First-principles data

## monoclinic Nb$_2$O$_2$F$_3$ (C2/c, monoclinic), (001) face, slab thickness = 5.4 Å
r2SCAN+rVV10 results
work function: 4.69 eV